Within r²SCAN on HSE06 geometries, Mn on Ge's site in rutile GeO2 (P42/mnm) (charge -1, spin 2, about D2h symmetry, nucleus: Mn with 6 O at 1.92 to 2.04 Å, part of the defect and with the most spin) (remark: transition-metal guests' couplings missed their lab check; the orbital term is left out, and may be large) is found to have an isotropic ⁵⁵Mn HFC a_iso of -111 MHz and a ⁵⁵Mn dipolar HFC constant (A∥ − A_iso)/2 of 31.9 MHz.
Within DD-PBE0 on HSE06 geometries, a Mn dopant on a Ga site paired with a N interstitial (Mn_Ga–N_i) in wurtzite GaN (P63mc, No. 186) (charge +1, spin 2, about Cs symmetry, nucleus: Mn with 5 N at 1.83 to 2.03 Å, part of the defect and with the most spin) (remark: transition-metal guests' couplings missed their lab check; a state with opposed spins is lower; not HSE06's ground state; the orbital term is left out, and may be large) is found to have an isotropic ⁵⁵Mn HFC a_iso of -73.2 MHz and a ⁵⁵Mn dipolar HFC constant (A∥ − A_iso)/2 of -18.9 MHz.